DFT results

[r²SCAN+rVV10] glassy SiO2-B2O3-Al2O3-Li2O (16 mol% B2O3, 6.4 mol% Al2O3 and 5.8 mol% Li2O, balance SiO2) (remark: a learned potential made the glass): density ρ = 2.141 g/cm3, elastic modulus = 51.3 GPa, ⟨CN_cation⟩ = 3.73, average bond length = 1.618 Å, formation energy per atom (E_form) = -2.86 eV/atom
[r²SCAN+rVV10] amorphous Si54Ba34P12 oxide (remark: a learned potential made the glass): density ρ = 3.724 g/cm3, elastic modulus = 56.5 GPa, ⟨CN_cation⟩ = 5.34, average bond length = 2.220 Å, formation energy per atom (E_form) = -3.07 eV/atom
[r²SCAN+rVV10] glassy Ge23In12S65 (remark: a learned potential made the glass): density ρ = 3.249 g/cm3, elastic modulus = 22.9 GPa, average number of nearest neighbors per atom = 2.88, average bond length = 2.340 Å, formation energy per atom (E_form) = -0.375 eV/atom
[r²SCAN+rVV10] glassy As7Sb38Se55 (remark: a learned potential made the glass): density ρ = 5.184 g/cm3, elastic modulus = 18.7 GPa, average number of nearest neighbors per atom = 2.55, average bond length = 2.635 Å, formation energy per atom (E_form) = -0.154 eV/atom